First-principles data

Formula  Space group  Method  Formation energy [eV/atom]
Sn3NiLa  No. 107  r2SCAN  -0.53
AlNiHf  No. 189  r2SCAN  -0.67
Ag2NO3Br  No. 62  r2SCAN  -0.34
V2AmYO8  No. 119  r2SCAN  -3.15
Pb2NaCl5  No. 63  r2SCAN+rVV10  -1.54
In5ZnSc2  No. 38  r2SCAN  -0.32
Al2LiKCl8  No. 148  r2SCAN+rVV10  -2.02
RhZr  No. 63  r2SCAN  -0.85
CeNi3  P63/mmc  r2SCAN  -0.33
AlSr4P4  No. 137  r2SCAN+rVV10  -1.17
Rh2Lu2O7  No. 227  r2SCAN  -2.29
HfZr4N6  Cmcm  r2SCAN  -1.84